Calculated properties

[rVV10] BiGeSb3Te7 (P3m1, #156): ΔE_f = -0.1 eV/atom
[PBE+D3(BJ)] GaIn3Se4 (Pm, #6), uniaxially strained by -3.6% along [100]: effective mass of electrons = 0.09 m₀
[DFT-r2SCAN] AuPdSn8 (C222, #21), biaxially strained by -2.25% in the (001) plane: longest Pd bond length in the first coordination shell = 2.804 Å, strain perpendicular to the (001) plane = 1.591 %
[HSE06@PBE] HfO6PbSr2 (P4/mmm, #123): calculated band gap = 2.1 eV
[RPBE] Ag2CoO2 (R-3m): largest local magnetic moment (spin contribution) = 0.193 Bohr magnetons
[HSE06@PBE] AlGa2In3N6 (Cm, #8), uniaxially strained by +1% along [001]: calculated direct band gap = 1.492 eV
[SevenNet-0 (machine-learned potential)] Au3Bi2 (P-3m1, #164): lowest optical phonon frequency at Γ (imaginary shown as negative) = 33.54 cm-1
[DFT (LDA)] 2H-TaS2 (P63/mmc): DOS within ~0.2 eV of E_F = 0.751 states/eV per atom
[PET-OMAD-S (machine-learned potential)] Se3Te (P4/mmm, #123), uniaxially strained by -0.8% along [001]: E_strained − E_unstrained = 0.618 meV per atom, uniaxial stress (tension positive) = -0.992 GPa
[EAM (force field)] Co5Fe2 (I4/mmm, #139), biaxially strained by -1.5% in the (001) plane: E_strained − E_unstrained = 1.557 meV per atom, mean biaxial stress (tension positive) = -1.786 GPa
[SCAN] Ge2Pt3RuSi2 (Pm, #6) (remark: doubtful: it includes the strain energy of another functional's geometry): ΔE_f = -0.7 eV/atom
[DFT-PBE] GeBiInTe4, sheet, +2.4% uniaxial strain along a shortest lattice vector, other dimensions held: E_strained − E_unstrained = 1.790 meV per atom, uniaxial stress (tension positive) = 1.104 N/m
[DFT-PBE] NiPtZr2 (Amm2, #38), under biaxial strain of +1.5% in the (001) plane, other dimensions fixed: DOS within ~0.2 eV of E_F = 0.647 states/eV per atom, mean magnitude of the group velocity on the Fermi surface = 3.345 10⁵ m/s
[DFT-PBEsol] ScNbO4 (scandium orthoniobate) (P-4m2, #115): directionally averaged hole effective mass (harmonic mean) = 1.404 m₀
[DFT-PBE] Sr3HfTi2O9 (P4/mmm), at 8 GPa: dilatation ΔV/V = -4.333 %
[SevenNet-0 (machine-learned potential)] CuFOSr (P4/nmm, #129): lowest optical phonon frequency at Γ (imaginary shown as negative) = -182.6 cm-1
[RPBE] Ag2AlCo2GaO6 (Pmm2, #25), biaxially strained by +2.4% in the (001) plane (remark: not the ground state): net spin moment = 0.5 μB per atom
[PBE+U] Gd2Li11Pb5 (P-3m1, #164): largest local magnetic moment (spin contribution) = 6.990 Bohr magnetons
[rigid-ion Morse (force field)] ScAlO3 (scandium orthoaluminate) (R3c, #161) (remark: without LO-TO splitting): highest Γ-point phonon frequency = 826 cm-1
[MACE-MPA-0 (machine-learned potential)] CoMoNi (I4mm, #107): lowest optical phonon frequency at Γ (imaginary shown as negative) = 118.8 cm-1
[DFT-PBE] IrNiSi2 (Pmc21): DOS within ~0.2 eV of E_F = 0.341 states/eV per atom
[DFT-PBE] N2NbTi (I41/amd, #141): mean atomic volume = 10 Å^3/atom
[DFT-PBE] Al2GaInN4 (P-42m, #111): ΔE_f = -0.8 eV/atom
[HSEsol] Ca3Ti2SnO9 (Cm): calculated direct band gap = 4.593 eV